Calculated properties

crystal & space group & method & remark & result & expt. \\
\hline
CsHF₂ & R3̄m, no. 166 & SevenNet-l3i5 (machine-learned potential) & - & energy of formation -2.3 eV per atom & CsHF2 (I4/mcm): formation enthalpy -903.9 kJ/mol (298.15 K) \\
SrCuGe3 & I4mm & GGA-PBEsol & without LO-TO splitting & top optical phonon 224 cm⁻¹ & - \\